Task: estimate the PBE result for Cs2Ge2Cl3Br3 in #8 (at 0.5 GPa).
Answer: reciprocal of the direction-averaged inverse hole effective mass 0.136 m0

Q: What does PBEsol give for YAlN2 in #166?
A: The reciprocal of the direction-averaged inverse hole effective mass is 0.443 m0, the G_VRH is 101.1 GPa, the isotropic Young's modulus in the Voigt–Reuss–Hill (VRH) scheme is 259.3 GPa, the elastic stiffness c11 is 350.3 GPa and the elastic stiffness c12 is 138.6 GPa.

Q: What does PBEsol give for lithium carbonate in #12 (remark: doubtful)?
A: The reciprocal of the direction-averaged inverse hole effective mass is 2.472 m0.

Q: What does GLLB-SC give for InGaSe2 in P3m1 (+0.75% biaxial strain in the (0001) plane)?
A: The reciprocal of the direction-averaged inverse hole effective mass is 0.271 m0.

Q: What does PBE give for magnesium oxide in #136 (-1% uniaxial strain along [001])?
A: The reciprocal of the direction-averaged inverse hole effective mass is 2.032 m0, the total energy per atom referenced to zero strain is 0.537 meV atom⁻¹ and the longitudinal stress in uniaxial tension (+) or compression (−) is -1.320 GPa.

Task: estimate the vdW-DF2 result for CdZn2SeTe2 in #8 (-2.4% biaxial strain in the (010) plane).
Answer: reciprocal of the direction-averaged inverse hole effective mass 0.179 m0

Q: What does LDA give for GaAl2N3 in C222 (+3% biaxial strain in the (100) plane)?
A: The reciprocal of the direction-averaged inverse hole effective mass is 0.560 m0.

Q: What does LDA give for Al3PAs2 in P3m1?
A: The reciprocal of the direction-averaged inverse hole effective mass is 0.261 m0.

Q: What does rSCAN give for Ge2Bi2Te5 in #160 (+2.25% biaxial strain in the (0001) plane, other dimensions held)?
A: The reciprocal of the direction-averaged inverse hole effective mass is 0.293 m0.

Task: estimate the AM05 result for Pb7S4Se3 in #166 (remark: doubtful: the gap is so narrow that the bands may be inverted).
Answer: reciprocal of the direction-averaged inverse hole effective mass 0.100 m0

Q: What does r²SCAN give for Ba2ScNbO6 in #123 (remark: doubtful)?
A: The reciprocal of the direction-averaged inverse hole effective mass is 1.651 m0.

Q: What does r²SCAN give for Ga2AlN3 in #186?
A: The reciprocal of the direction-averaged inverse hole effective mass is 0.618 m0.

Task: estimate the PBE result for lanarkite-type dilead molybdate.
Answer: reciprocal of the direction-averaged inverse hole effective mass 2.441 m0

Q: What does PBE+D3(BJ) give for ordered HfS1.5Se0.5 in #8 (remark: doubtful: the gap is so narrow that the bands may be inverted)?
A: The reciprocal of the direction-averaged inverse hole effective mass is 0.487 m0.

Task: estimate the r²SCAN result for ordered Hf0.25Ti0.75O2 in #71 (+1.5% uniaxial strain along [010], other dimensions held).
Answer: reciprocal of the direction-averaged inverse hole effective mass 2.883 m0

Task: estimate the PBEsol result for MgGeTi2O6 in R3.
Answer: reciprocal of the direction-averaged inverse hole effective mass 5.601 m0

Q: What does r²SCAN give for YAl3N4 in #156 (on the lattice of ScAl3N4)?
A: The reciprocal of the direction-averaged inverse hole effective mass is 0.760 m0.

Task: estimate the PBEsol result for LaYAl2O6 in #123 (at 20 GPa) (remark: doubtful).
Answer: reciprocal of the direction-averaged inverse hole effective mass 0.810 m0

Q: What does LDA give for Ba4HfZr3O12 in #229 (-1% biaxial strain in the (001) plane) (remark: doubtful)?
A: The reciprocal of the direction-averaged inverse hole effective mass is 1.138 m0.

Task: estimate the PBEsol result for Cd2Zn2S3Se in #156 (+3.6% uniaxial strain along [1-100]).
Answer: reciprocal of the direction-averaged inverse hole effective mass 0.329 m0, total energy per atom referenced to zero strain 5.153 meV atom⁻¹ and longitudinal stress in uniaxial tension (+) or compression (−) 2.165 GPa

Task: estimate the LDA result for ordered MoS1.5Se0.5 in #164.
Answer: reciprocal of the direction-averaged inverse hole effective mass 0.850 m0

Task: estimate the WC result for BaTiO3 in C2221.
Answer: reciprocal of the direction-averaged inverse hole effective mass 1.761 m0

Q: What does PBE give for YGaAlN3 in #4 (+2.4% uniaxial strain along [010])?
A: The reciprocal of the direction-averaged inverse hole effective mass is 1.335 m0, the total energy per atom referenced to zero strain is 4.060 meV atom⁻¹ and the longitudinal stress in uniaxial tension (+) or compression (−) is 4.263 GPa.

Task: estimate the PBEsol result for ordered Zr0.75Hf0.25O2 in #115 (remark: doubtful).
Answer: reciprocal of the direction-averaged inverse hole effective mass 1.579 m0

Task: estimate the GLLB-SC result for beryllium sulfide in #136.
Answer: reciprocal of the direction-averaged inverse hole effective mass 0.692 m0

Q: What does optB88-vdW give for AlGa3B4N4P4 in P-6m2 (+3% biaxial strain in the (0001) plane) (remark: doubtful: the gap is so narrow that the bands may be inverted)?
A: The reciprocal of the direction-averaged inverse hole effective mass is 1.169 m0.

Task: estimate the PBEsol result for Na2Mn2AsSb in #99 (remark: doubtful: the gap is so narrow that the bands may be inverted).
Answer: reciprocal of the direction-averaged inverse hole effective mass 0.419 m0

Task: estimate the revTPSS result for InSi2TaO8 in I-4m2.
Answer: reciprocal of the direction-averaged inverse hole effective mass 2.453 m0

Q: What does mBJ give for SrAl2HfO6 in R32 (at 8 GPa) (remark: doubtful)?
A: The reciprocal of the direction-averaged inverse hole effective mass is 1.883 m0.

Q: What does r²SCAN give for ordered Ge2.5Si0.5N4 in #82 (remark: doubtful)?
A: The reciprocal of the direction-averaged inverse hole effective mass is 1.451 m0.

Q: What does PBE give for GeSi3O8 in Cmmm (+0.8% biaxial strain in the (001) plane)?
A: The reciprocal of the direction-averaged inverse hole effective mass is 1.349 m0.

Task: estimate the r2SCAN+D3(BJ) result for demicheleite-(Cl) (bismuth sulfochloride) (at 3 GPa).
Answer: reciprocal of the direction-averaged inverse hole effective mass 0.610 m0